DFT results

Calculations on Sr4AgInTe2O12 [P-1] with r2SCAN yield a V/N of 13.8 Å^3/atom.
With r2SCAN, we obtain for CMo2 [Pbcn, No. 60] a V/N of 12.4 Å^3/atom.